Q: What does GW (G0W0 from PBE) give for zinc-blende CdS in F-43m?
A: The calculated band-gap energy is 1.9 eV.
When it is measured, the band gap is 2.4 eV (sphalerite).

Task: estimate the PET-OMat-S (machine-learned potential) result for a sheet of CdBr2 (+0.75% biaxial strain in its plane).
Answer: lowest q = 0 optical phonon frequency ν$_{opt}$ (minus sign if imaginary) 68.61 1/cm

Task: estimate the PBEsol result for CsRb5Au2Ge8 in Pmm2 (-1.6% biaxial strain in the (001) plane).
Answer: conduction-band effective mass 0.60 m_e

Q: What does r2SCAN+SOC give for Pb2SnTiO6 in Fm-3m (-2.25% biaxial strain in the (001) plane)?
A: The calculated band-gap energy is 2.6 eV.

Q: What does vdW-DF-cx give for NbSbBr in P3m1 (+1% biaxial strain in the (0001) plane)?
A: The mean atomic volume is 24 Å3/atom.

Task: estimate the PET-OMat-S (machine-learned potential) result for InGa2N2As in P3m1.
Answer: lowest q = 0 optical phonon frequency ν$_{opt}$ (minus sign if imaginary) 57.14 1/cm

Task: estimate the PET-MAD-S 1.6 (machine-learned potential) result for W$_{3}$Ta$_{2}$Ti in P2/m (biaxial ε$_{∥}$ = -1.2%, (100) plane).
Answer: elastic strain energy 4.244 meV per atom and average in-plane stress (tensile positive) -3.456 GPa

Task: estimate the r²SCAN result for Ti$_{3}$PtSi$_{4}$ in Amm2.
Answer: density of states N(E) averaged over approximately E$_{F}$ ± 0.2 eV 0.562 states/eV per atom

Task: estimate the LAK result for ordered FeSe$_{0.25}$Te$_{0.75}$ in P4mm.
Answer: density of states N(E) averaged over approximately E$_{F}$ ± 0.2 eV 0.596 states/eV per atom, spin polarization ratio near the Fermi energy 0.77 % and maximum site-projected spin moment 2.801 μ_B

Q: What does PBEsol give for ordered Ge$_{0.5}$Si$_{0.5}$O$_{2}$ in Cmmm ([100] axis strained uniaxially by -0.8%)?
A: The mean atomic volume is 9 Å3/atom.

Q: What does PBE give for Mg2ZnO3 in P-3m1?
A: The mean atomic volume is 10 Å3/atom.

Q: What does PET-OMat-S (machine-learned potential) give for Ta$_{3}$HfC$_{4}$ in C2/m (biaxial ε$_{∥}$ = +1%, (100) plane)?
A: The elastic strain energy is 3.911 meV per atom and the average in-plane stress (tensile positive) is 5.317 GPa.

Q: What does LDA+SOC give for a nanosheet of bismuth selenide?
A: The calculated band-gap energy is 0.5 eV.

Task: estimate the r²SCAN result for ordered Sn$_{0.375}$Si$_{0.625}$ in P$\bar{4}$3m.
Answer: mean atomic volume 25 Å3/atom

Q: What does MACE-MPA-0+D3(BJ) (machine-learned potential) give for NbCu$_{3}$Se$_{2}$S$_{2}$ in Cmm2?
A: The mean atomic volume is 21 Å3/atom.

Q: What does LDA give for ZnSnSSe in P3m1?
A: The hole effective mass m$_{h}$* harmonically averaged over directions is 0.179 m_e, the G$_{VRH}$ is 20.52 GPa, the aggregate Young's modulus Y (VRH) is 51.42 GPa, the elastic modulus C$_{11}$ is 99.07 GPa and the elastic modulus C$_{12}$ is 30.80 GPa.

Task: estimate the non-SCC DFTB (tight binding) result for silica in P3$_{2}$21 (pressure: 9 GPa).
Answer: enthalpy difference with respect to the rutile structure 39.94 meV per atom

Q: What does PBEsol give for NiFeBP in Pm (pressure: 4 GPa)?
A: The cell length a is 4.078 Å, the unit cell dimension b is 3.209 Å, the lattice parameter c is 5.686 Å, the ρ$_{calc}$ is 6.985 g/cm³, the mean NN distance is 2.042 Å and the shortest P–X distance (X in the first shell) is 1.966 Å.

Task: estimate the PBE result for ordered Hf$_{0.75}$Ti$_{0.25}$N in Cmmm (biaxial ε$_{∥}$ = +2%, (100) plane).
Answer: density of states N(E) averaged over approximately E$_{F}$ ± 0.2 eV 0.377 states/eV per atom, elastic strain energy 13.76 meV per atom and average in-plane stress (tensile positive) 9.761 GPa

Task: estimate the r²SCAN result for TaVO5 in Pnma (-3.6% biaxial strain in the (001) plane, other dimensions held).
Answer: mean NN distance 1.740 Å, shortest V–X distance (X in the first shell) 1.681 Å and distance from V to its farthest first-shell neighbor 1.703 Å

Task: estimate the PBE result for cubic Ag2O in Pn-3m (+3.6% shear strain between [001] and [110]).
Answer: lowest q = 0 optical phonon frequency ν$_{opt}$ (minus sign if imaginary) 44.19 1/cm

Q: What does PBE+D3(BJ) give for TiZr2TaSe8 in C2/m (+1.5% biaxial strain in the (100) plane) (remark: doubtful: the average over energy may be far from the value at the Fermi level itself, and can even change the other way)?
A: The density of states N(E) averaged over approximately E$_{F}$ ± 0.4 eV is 0.358 states/eV per atom.

Task: estimate the TPSS result for Hg$_{3}$Sb$_{2}$ in Pn$\bar{3}$m (with the lattice vectors of Cd$_{3}$Sb$_{2}$) (remark: doubtful).
Answer: density of states N(E) averaged over approximately E$_{F}$ ± 0.2 eV 0.429 states/eV per atom

Task: estimate the HSE06@PBE result for Al$_{5}$InAs$_{6}$ in P3m1.
Answer: calculated smallest direct gap 1.832 eV